Simulation summary

The (100) surface of Rh2PtIn in I4/mmm (8.0 Å film) was studied in DFT-r2SCAN, where its average distance from each atom to its closest neighbor equals 2.705 Å, its extent of the slab's atomic coordinates along the surface normal equals 6.434 Å and its closest atom–atom distance equals 2.670 Å.